We ran r2SCAN+rVV10 on the reaction O-WF5* + BEt3 → O-WEtF4* + BEt2F (ligand swap with a co-reactant; following O-H* + WF6 → O-WF5* + HF; the grafted W is bonded to one O of the surface) on SiO2(101) surface (α-cristobalite) bearing 4.9 OH/nm² as single silanols (lateral cell area of 1.63 nm²) (remark: not checked against measurements) and found that its adsorption energy before reaction, E(adsorbed) − E(separated) is -0.59 eV, its energy of the separated products relative to the separated reactants is 0.03 eV, its E_rxn at the most stable site found (separated products vs. separated reactants) is -0.03 eV, its pre-desorption reaction energy, from separated reactants to adsorbed products is -0.35 eV and its E_des of the gaseous product is 0.38 eV. When the etch step Cl2(g) → Cl (on the site's neighbour Si) + Cl (on the site's own Si), with the surface's Si-Si (the named bond) parted (the first reaction of Cl2 near the Si-Si dimer bond of (*O)(*Si)(*SiCl)SiCl; O inserted in one of its back bonds) on Si(100)-(2×1), with one Cl on each dimer atom (1.18 nm² cell) is calculated with r2SCAN+rVV10 (remark: not checked against measurements), the E_ads = E(surface + reactant) − E(surface) − E(reactant) is -0.21 eV and the ΔE_rxn from isolated reactants to product is -2.37 eV. When the reaction SbH3(g) → SbH2* + H* (dissociative adsorption; SbH2 goes to the Si atom and H to the Ge atom) at the two atoms of one dimer (bare Si and bare Ge) on clean Si(001)-2×1 (2.36 nm² cell) is calculated with rev-vdW-DF2//r2SCAN+rVV10 (remark: not checked against measurements), the adsorption energy before reaction, E(adsorbed) − E(separated) is -0.85 eV and the energy of reaction, from isolated reactants to product is -1.94 eV.